According to r²SCAN, an O atom (bonded to 1 Ga and 2 Zn; to 2 Ga and 2 Zn without the defect; 2.65 Å from the defect) at an O vacancy (charge +2; the missing O was bonded to 3 Ga and 1 Zn; nearest metals Ga at 1.9 Å, Ga at 2.3 Å, Zn at 2.5 Å, Ga at 2.8 Å and Ga at 3.0 Å) in amorphous oxide of Ga and Zn in the atomic ratio 5:1 (remark: not checked against measurements; a learned potential made the glass; includes a lasting rearrangement of the glass; without the cell's charged background, about 0.2 eV higher per unit of positive charge; with the core hole its sign may differ) has an initial-state oxygen 1s core-electron binding energy minus its mean value in the film without defects of -0.36 eV and a change in the atom's initial-state O 1s binding energy on introducing the defect of -0.23 eV. According to r²SCAN, an O atom (bonded to 3 In; 3.45 Å from the defect) at an O vacancy holding two H (charge +2; as one H on metal and a hydroxyl; the missing O was bonded to 3 In; nearest metals In at 2.2 Å, In at 2.3 Å, In at 2.4 Å, In at 3.2 Å and In at 3.2 Å) in amorphous In2O3 (remark: not checked against measurements; a learned potential made the glass; without the cell's charged background, about 0.2 eV higher per unit of positive charge; with the core hole its sign may differ) has an initial-state oxygen 1s core-electron binding energy minus its mean value in the film without defects of 0.08 eV and a change in the atom's initial-state O 1s binding energy on introducing the defect of 0.28 eV. According to r²SCAN, an O atom (bonded to 1 In and 2 Ga; 2.75 Å from the defect) at an O vacancy holding one H (charge -1; as H on metal; the missing O was bonded to 1 In, 1 Ga and 1 Zn; nearest metals Ga at 1.7 Å, In at 2.0 Å, Zn at 2.2 Å, Ga at 3.2 Å and Ga at 3.7 Å) in amorphous indium gallium zinc oxide with an atomic ratio of In:Ga:Zn = 1:4:1 (remark: not checked against measurements; a learned potential made the glass; metals trap two of the electrons, and in HSE06 such forms are almost never as stable as charge +1; without the cell's charged background, about 0.2 eV higher per unit of positive charge; with the core hole its sign may differ) has an initial-state oxygen 1s core-electron binding energy minus its mean value in the film without defects of 0.61 eV and a change in the atom's initial-state O 1s binding energy on introducing the defect of 0.43 eV. According to r²SCAN, an O atom (bonded to 3 In; 3.23 Å from the defect) at two interstitial H from a split H2 (charge 0; as one H on metal and a hydroxyl; the metals nearest to either H are In at 1.7 Å, Ga at 2.5 Å, In at 2.7 Å, In at 2.8 Å and In at 3.0 Å) in amorphous oxide of In and Ga in the atomic ratio 2:1 (remark: not checked against measurements; a learned potential made the glass; with the core hole its sign may differ) has an initial-state oxygen 1s core-electron binding energy minus its mean value in the film without defects of -0.32 eV and a change in the atom's initial-state O 1s binding energy on introducing the defect of 0.14 eV. According to r²SCAN, an O atom (bonded to 3 Ga; 3.62 Å from the defect) at an O vacancy holding one H (charge -1; as H on metal; the missing O was bonded to 3 Ga; nearest metals Ga at 1.7 Å, Ga at 1.9 Å, Ga at 2.1 Å, Ga at 3.1 Å and Ga at 3.3 Å) in amorphous Ga2O3 (remark: not checked against measurements; a learned potential made the glass; metals trap two of the electrons; includes a lasting rearrangement of the glass; without the cell's charged background, about 0.2 eV higher per unit of positive charge; with the core hole its sign may differ) has an initial-state oxygen 1s core-electron binding energy minus its mean value in the film without defects of 0.44 eV and a change in the atom's initial-state O 1s binding energy on introducing the defect of 0.27 eV. At the r²SCAN level, an O atom (bonded to 4 Zn; 3.17 Å from the defect) at interstitial H (charge -1; as a hydroxyl; nearest metals Zn at 2.5 Å, Ga at 2.5 Å, Zn at 2.6 Å, Zn at 2.7 Å and Zn at 3.0 Å) in amorphous Ga-Zn oxide (Ga:Zn = 1:2) (remark: not checked against measurements; a learned potential made the glass; metals trap two of the electrons, and in HSE06 such forms are almost never as stable as charge +1; includes a lasting rearrangement of the glass; without the cell's charged background, about 0.2 eV higher per unit of positive charge; with the core hole its sign may differ) shows an initial-state oxygen 1s core-electron binding energy minus its mean value in the film without defects of 0.14 eV and a change in the atom's initial-state O 1s binding energy on introducing the defect of 0.29 eV. According to r²SCAN, an O atom (bonded to 1 Ga and 2 Zn; 3.23 Å from the defect) at an O vacancy holding one H (charge -1; as H on metal; the missing O was bonded to 1 In, 1 Ga and 2 Zn; nearest metals Ga at 1.8 Å, Zn at 2.1 Å, In at 2.4 Å, Zn at 2.7 Å and Ga at 3.2 Å) in amorphous indium gallium zinc oxide with an atomic ratio of In:Ga:Zn = 3:2:1 (remark: not checked against measurements; a learned potential made the glass; it may ionize in a larger cell; metals trap two of the electrons, and in HSE06 such forms are almost never as stable as charge +1; without the cell's charged background, about 0.2 eV higher per unit of positive charge; with the core hole its sign may differ) has an initial-state oxygen 1s core-electron binding energy minus its mean value in the film without defects of -0.29 eV and a change in the atom's initial-state O 1s binding energy on introducing the defect of -0.30 eV. At the r²SCAN level, an O atom (bonded to 1 In and 2 Ga; 1.79 Å from the defect) at an O vacancy with one H 2.4 Å away (charge -1; as H on metal; the missing O was bonded to 1 In and 2 Ga; the metals nearest to the vacant site are Ga at 1.3 Å, In at 1.9 Å, Ga at 2.2 Å, Ga at 3.6 Å and In at 3.6 Å) in amorphous oxide of In and Ga in the atomic ratio 1:1 (remark: not checked against measurements; a learned potential made the glass; metals trap two of the electrons, and in HSE06 such forms are almost never as stable as charge +1; without the cell's charged background, about 0.2 eV higher per unit of positive charge; with the core hole its sign may differ) shows an initial-state oxygen 1s core-electron binding energy minus its mean value in the film without defects of -0.07 eV and a change in the atom's initial-state O 1s binding energy on introducing the defect of 0.35 eV. At the r²SCAN level, an O atom (bonded to 1 In and 2 Ga; 3.03 Å from the defect) at interstitial H (charge -1; as H on metal; nearest metals Ga at 1.7 Å, In at 1.9 Å, Ga at 3.1 Å, Ga at 3.2 Å and In at 3.2 Å) in amorphous oxide of In and Ga in the atomic ratio 1:2 (remark: not checked against measurements; a learned potential made the glass; usually not the lowest form at this charge; includes a lasting rearrangement of the glass; without the cell's charged background, about 0.2 eV higher per unit of positive charge; with the core hole its sign may differ) shows an initial-state oxygen 1s core-electron binding energy minus its mean value in the film without defects of -0.24 eV and a change in the atom's initial-state O 1s binding energy on introducing the defect of -0.06 eV. At the r²SCAN level, an O atom (bonded to 2 In and 1 Zn; 3.66 Å from the defect) at an O vacancy holding one H (charge -1; as H on metal; the missing O was bonded to 3 In and 1 Zn; nearest metals In at 2.0 Å, Zn at 2.2 Å, In at 2.3 Å, In at 2.3 Å and Ga at 3.0 Å) in amorphous indium gallium zinc oxide with an atomic ratio of In:Ga:Zn = 3:1:1 (remark: not checked against measurements; a learned potential made the glass; it may ionize in a larger cell; metals trap two of the electrons, and in HSE06 such forms are almost never as stable as charge +1; includes a lasting rearrangement of the glass; without the cell's charged background, about 0.2 eV higher per unit of positive charge; with the core hole its sign may differ) shows an initial-state oxygen 1s core-electron binding energy minus its mean value in the film without defects of -0.13 eV and a change in the atom's initial-state O 1s binding energy on introducing the defect of -0.19 eV. At the r²SCAN level, an O atom (bonded to 1 Ga and 2 Zn; 3.19 Å from the defect) at an O vacancy holding one H (charge +1; as H on metal; the missing O was bonded to 1 Ga and 2 Zn; nearest metals Zn at 1.8 Å, Ga at 1.8 Å, Ga at 2.8 Å, Zn at 2.9 Å and Zn at 3.4 Å) in amorphous indium gallium zinc oxide with an atomic ratio of In:Ga:Zn = 1:3:6 (remark: not checked against measurements; a learned potential made the glass; without the cell's charged background, about 0.2 eV higher per unit of positive charge; with the core hole its sign may differ) shows an initial-state oxygen 1s core-electron binding energy minus its mean value in the film without defects of -0.36 eV and a change in the atom's initial-state O 1s binding energy on introducing the defect of 0.08 eV. According to r²SCAN, an O atom (bonded to 2 In, 1 Ga and 1 Zn; 3.34 Å from the defect) at an O vacancy (charge 0; the missing O was bonded to 4 In; nearest metals In at 2.0 Å, In at 2.1 Å, In at 2.2 Å, In at 2.6 Å and Ga at 3.5 Å) in amorphous indium gallium zinc oxide with an atomic ratio of In:Ga:Zn = 3:1:2 (remark: not checked against measurements; a learned potential made the glass; includes a lasting rearrangement of the glass; with the core hole its sign may differ) has an initial-state oxygen 1s core-electron binding energy minus its mean value in the film without defects of 0.27 eV and a change in the atom's initial-state O 1s binding energy on introducing the defect of 0.00 eV. At the r²SCAN level, an O atom (bonded to 2 Ga; 3.88 Å from the defect) at interstitial H (charge +1; as a hydroxyl; nearest metals Ga at 2.4 Å, Ga at 2.5 Å, Zn at 2.8 Å, Zn at 2.8 Å and Ga at 3.0 Å) in amorphous oxide of Ga and Zn in the atomic ratio 1:1 (remark: not checked against measurements; a learned potential made the glass; without the cell's charged background, about 0.2 eV higher per unit of positive charge; with the core hole its sign may differ) shows an initial-state oxygen 1s core-electron binding energy minus its mean value in the film without defects of -0.39 eV and a change in the atom's initial-state O 1s binding energy on introducing the defect of 0.13 eV. At the r²SCAN level, an O atom (bonded to 2 In and 1 Ga; 2.56 Å from the defect) at an O vacancy with one H 4.2 Å away (charge -1; as H on metal; the missing O was bonded to 2 In and 2 Ga; the metals nearest to the vacant site are In at 1.6 Å, Zn at 1.8 Å, Ga at 1.9 Å, Ga at 3.1 Å and Ga at 3.6 Å) in amorphous indium gallium zinc oxide with an atomic ratio of In:Ga:Zn = 2:3:1 (remark: not checked against measurements; a learned potential made the glass; it may ionize in a larger cell; metals trap two of the electrons, and in HSE06 such forms are almost never as stable as charge +1; without the cell's charged background, about 0.2 eV higher per unit of positive charge; with the core hole its sign may differ) shows an initial-state oxygen 1s core-electron binding energy minus its mean value in the film without defects of -0.59 eV and a change in the atom's initial-state O 1s binding energy on introducing the defect of -0.08 eV. According to r²SCAN, an O atom (bonded to 1 Ga and 3 Zn; 3.81 Å from the defect) at interstitial H (charge -1; as H on metal; nearest metals Zn at 1.6 Å, Zn at 1.8 Å, Zn at 3.0 Å, Zn at 3.0 Å and Zn at 3.2 Å) in amorphous Ga-Zn oxide (Ga:Zn = 1:5) (remark: not checked against measurements; a learned potential made the glass; usually not the lowest form at this charge; without the cell's charged background, about 0.2 eV higher per unit of positive charge; with the core hole its sign may differ) has an initial-state oxygen 1s core-electron binding energy minus its mean value in the film without defects of -0.11 eV and a change in the atom's initial-state O 1s binding energy on introducing the defect of -0.16 eV. At the r²SCAN level, an O atom (bonded to 1 In and 2 Zn; 3.12 Å from the defect) at an O vacancy with one H 2.2 Å away (charge -1; as H on metal; the missing O was bonded to 3 Ga; the metals nearest to the vacant site are Ga at 1.6 Å, Ga at 1.6 Å, Ga at 2.5 Å, Ga at 3.2 Å and Ga at 3.3 Å) in amorphous In-Ga-Zn oxide (In:Ga:Zn = 1:3:2) (remark: not checked against measurements; a learned potential made the glass; metals trap two of the electrons, and in HSE06 such forms are almost never as stable as charge +1; without the cell's charged background, about 0.2 eV higher per unit of positive charge; with the core hole its sign may differ) shows an initial-state oxygen 1s core-electron binding energy minus its mean value in the film without defects of -0.56 eV and a change in the atom's initial-state O 1s binding energy on introducing the defect of -0.32 eV. According to r²SCAN, an O atom (bonded to 1 In and 3 Zn; 2.79 Å from the defect) at interstitial H (charge +1; as a hydroxyl; nearest metals Zn at 2.4 Å, Zn at 2.4 Å, Zn at 2.6 Å, Zn at 2.6 Å and In at 2.6 Å) in amorphous oxide of In and Zn in the atomic ratio 1:3 (remark: not checked against measurements; a learned potential made the glass; without the cell's charged background, about 0.2 eV higher per unit of positive charge; with the core hole its sign may differ) has an initial-state oxygen 1s core-electron binding energy minus its mean value in the film without defects of 0.81 eV and a change in the atom's initial-state O 1s binding energy on introducing the defect of 0.00 eV. At the r²SCAN level, an O atom (bonded to 1 In and 2 Zn; 3.99 Å from the defect) at an O vacancy holding one H (charge +1; as H on metal; the missing O was bonded to 1 In and 3 Zn; nearest metals Zn at 1.7 Å, Zn at 2.0 Å, Zn at 2.3 Å, In at 2.8 Å and In at 3.1 Å) in amorphous oxide of In and Zn in the atomic ratio 1:2 (remark: not checked against measurements; a learned potential made the glass; includes a lasting rearrangement of the glass; without the cell's charged background, about 0.2 eV higher per unit of positive charge; with the core hole its sign may differ) shows an initial-state oxygen 1s core-electron binding energy minus its mean value in the film without defects of -0.58 eV and a change in the atom's initial-state O 1s binding energy on introducing the defect of -0.05 eV. According to r²SCAN, an O atom (neighbours Ga at 1.84 Å (which has 4 O), Ga at 1.88 Å (3 O), Zn at 1.94 Å (4 O); 2.94 Å from the defect) at an O vacancy (charge 0; the missing O was bonded to 3 Ga; nearest metals Ga at 1.4 Å, Ga at 1.9 Å, Ga at 2.7 Å, Zn at 3.2 Å and Ga at 3.5 Å) in amorphous oxide of Ga and Zn in the atomic ratio 2:1 (remark: not checked against measurements; a learned potential made the glass; with the core hole its sign may differ) has an initial-state oxygen 1s core-electron binding energy minus its mean value in the film without defects of -0.70 eV and a change in the atom's initial-state O 1s binding energy on introducing the defect of -0.80 eV. At the r²SCAN level, an O atom (neighbours Ga at 1.88 Å (which has 5 O), In at 2.04 Å (5 O), In at 2.18 Å (4 O); 3.87 Å from the defect) at an O vacancy with one H 3.1 Å away (charge -1; as H on metal; the missing O was bonded to 1 In, 1 Ga and 2 Zn; the metals nearest to the vacant site are In at 1.7 Å, In at 2.1 Å, Zn at 2.2 Å, Ga at 2.7 Å and Zn at 3.2 Å) in amorphous indium gallium zinc oxide with an atomic ratio of In:Ga:Zn = 1:1:2 (remark: not checked against measurements; a learned potential made the glass; metals trap two of the electrons, and in HSE06 such forms are almost never as stable as charge +1; includes a lasting rearrangement of the glass; without the cell's charged background, about 0.2 eV higher per unit of positive charge; with the core hole its sign may differ) shows an initial-state oxygen 1s core-electron binding energy minus its mean value in the film without defects of -0.40 eV and a change in the atom's initial-state O 1s binding energy on introducing the defect of -0.94 eV. At the r²SCAN level, an O atom (bonded to 2 In and 1 Ga; 2.84 Å from the defect) at an O vacancy (charge 0; the missing O was bonded to 3 In and 1 Zn; nearest metals Zn at 1.5 Å, In at 2.1 Å, In at 2.1 Å, In at 2.6 Å and In at 3.5 Å) in amorphous indium gallium zinc oxide with an atomic ratio of In:Ga:Zn = 2:1:1 (remark: not checked against measurements; a learned potential made the glass; it may ionize in a larger cell; with the core hole its sign may differ) shows an initial-state oxygen 1s core-electron binding energy minus its mean value in the film without defects of -0.10 eV and a change in the atom's initial-state O 1s binding energy on introducing the defect of 0.09 eV. At the r²SCAN level, an O atom (bonded to 2 Ga and 1 Zn; 3.03 Å from the defect) at interstitial H (charge -1; as a hydroxyl; nearest metals Ga at 2.3 Å, Ga at 2.5 Å, Ga at 2.6 Å, Zn at 2.6 Å and In at 2.6 Å) in amorphous indium gallium zinc oxide with an atomic ratio of In:Ga:Zn = 2:1:2 (remark: not checked against measurements; a learned potential made the glass; metals trap two of the electrons, and in HSE06 such forms are almost never as stable as charge +1; includes a lasting rearrangement of the glass; without the cell's charged background, about 0.2 eV higher per unit of positive charge; with the core hole its sign may differ) shows an initial-state oxygen 1s core-electron binding energy minus its mean value in the film without defects of 0.20 eV and a change in the atom's initial-state O 1s binding energy on introducing the defect of -0.08 eV. At the r²SCAN level, an O atom (bonded to 1 In and 3 Zn; to 2 In and 2 Zn without the defect; 2.72 Å from the defect) at an O vacancy holding two H (charge +2; as one H on metal and a hydroxyl; the missing O was bonded to 1 In and 2 Zn; nearest metals Zn at 1.7 Å, In at 2.1 Å, Zn at 2.5 Å, In at 3.4 Å and In at 3.5 Å) in amorphous In-Zn oxide (In:Zn = 2:1) (remark: not checked against measurements; a learned potential made the glass; without the cell's charged background, about 0.2 eV higher per unit of positive charge; with the core hole its sign may differ) shows an initial-state oxygen 1s core-electron binding energy minus its mean value in the film without defects of 0.57 eV and a change in the atom's initial-state O 1s binding energy on introducing the defect of 0.61 eV. According to r²SCAN, an O atom (bonded to 1 Ga and 2 Zn; 2.90 Å from the defect) at two interstitial H from a split H2 (charge 0; as one H on metal and a hydroxyl; the metals nearest to either H are Zn at 1.6 Å, Ga at 2.4 Å, Zn at 2.5 Å, Ga at 2.6 Å and Zn at 2.7 Å) in amorphous InGaZnO4 with a low mass density of 5.53 g cm⁻³ (remark: not checked against measurements; a learned potential made the glass; with the core hole its sign may differ) has an initial-state oxygen 1s core-electron binding energy minus its mean value in the film without defects of -0.84 eV and a change in the atom's initial-state O 1s binding energy on introducing the defect of -0.03 eV. According to r²SCAN, an O atom (bonded to 4 In; 3.15 Å from the defect) at interstitial H (charge -1; as a hydroxyl; nearest metals In at 2.5 Å, In at 2.5 Å, In at 2.8 Å, In at 3.0 Å and In at 3.3 Å) in amorphous In-Ga oxide (In:Ga = 3:1) (remark: not checked against measurements; a learned potential made the glass; it may ionize in a larger cell; metals trap two of the electrons, and in HSE06 such forms are almost never as stable as charge +1; includes a lasting rearrangement of the glass; without the cell's charged background, about 0.2 eV higher per unit of positive charge; with the core hole its sign may differ) has an initial-state oxygen 1s core-electron binding energy minus its mean value in the film without defects of 0.10 eV and a change in the atom's initial-state O 1s binding energy on introducing the defect of -0.35 eV. At the r²SCAN level, an O atom (neighbours Ga at 1.87 Å (which has 5 O), Zn at 1.97 Å (4 O), In at 2.18 Å (6 O), In at 2.49 Å (6 O)) in amorphous indium gallium zinc oxide with an atomic ratio of In:Ga:Zn = 2:1:3 (defect-free, quenched sample 6) (remark: not checked against measurements; a learned potential made the glass) shows an initial-state oxygen 1s core-electron binding energy minus its mean value in the film without defects of -0.50 eV. At the r²SCAN level, an O atom (bonded to 3 In; 1.82 Å from the defect) at interstitial H (charge -1; as a hydroxyl; nearest metals In at 2.5 Å, In at 2.6 Å, In at 2.6 Å, In at 2.8 Å and In at 2.9 Å) in amorphous In-Zn oxide (In:Zn = 5:1) (remark: not checked against measurements; a learned potential made the glass; it may ionize in a larger cell; metals trap two of the electrons, and in HSE06 such forms are almost never as stable as charge +1; without the cell's charged background, about 0.2 eV higher per unit of positive charge; with the core hole its sign may differ) shows an initial-state oxygen 1s core-electron binding energy minus its mean value in the film without defects of -0.24 eV and a change in the atom's initial-state O 1s binding energy on introducing the defect of 0.38 eV. At the r²SCAN level, an O atom (bonded to 1 In and 2 Ga; 2.66 Å from the defect) at an O vacancy with one H 4.1 Å away (charge +1; as H on metal; the missing O was bonded to 3 Ga; the metals nearest to the vacant site are Ga at 2.2 Å, Ga at 2.6 Å, Ga at 2.9 Å, Ga at 3.1 Å and Ga at 3.1 Å) in amorphous oxide of In and Ga in the atomic ratio 1:5 (remark: not checked against measurements; a learned potential made the glass; without the cell's charged background, about 0.2 eV higher per unit of positive charge; with the core hole its sign may differ) shows an initial-state oxygen 1s core-electron binding energy minus its mean value in the film without defects of 0.15 eV and a change in the atom's initial-state O 1s binding energy on introducing the defect of -0.02 eV. At the r²SCAN level, an O atom (bonded to 2 In and 1 Zn; 1.97 Å from the defect) at interstitial H (charge +1; as a hydroxyl; nearest metals Zn at 2.5 Å, In at 2.6 Å, In at 2.6 Å, In at 3.3 Å and Zn at 3.4 Å) in amorphous indium gallium zinc oxide with an atomic ratio of In:Ga:Zn = 4:1:1 (remark: not checked against measurements; a learned potential made the glass; without the cell's charged background, about 0.2 eV higher per unit of positive charge; with the core hole its sign may differ) shows an initial-state oxygen 1s core-electron binding energy minus its mean value in the film without defects of 0.06 eV and a change in the atom's initial-state O 1s binding energy on introducing the defect of 0.08 eV. According to r²SCAN, an O atom (bonded to 1 In and 3 Zn; 3.88 Å from the defect) at interstitial H (charge -1; as a hydroxyl; nearest metals In at 2.3 Å, Zn at 2.5 Å, In at 2.5 Å, In at 2.7 Å and Zn at 3.0 Å) in amorphous In-Ga-Zn oxide (In:Ga:Zn = 5:1:3) (remark: not checked against measurements; a learned potential made the glass; metals trap two of the electrons, and in HSE06 such forms are almost never as stable as charge +1; includes a lasting rearrangement of the glass; without the cell's charged background, about 0.2 eV higher per unit of positive charge; with the core hole its sign may differ) has an initial-state oxygen 1s core-electron binding energy minus its mean value in the film without defects of -0.30 eV and a change in the atom's initial-state O 1s binding energy on introducing the defect of -0.15 eV.